When CH3O adsorbed on Mo(110) already carrying 6.2 I adatoms per square nanometre (cell cross-section 1.12 nm^2) is calculated with rev-vdW-DF2, the shortest bond from adsorbate O to surface Mo is 2.12 Å, the C-H bond length within the adsorbate is 1.10 Å and the C-O bond length within the adsorbate is 1.44 Å.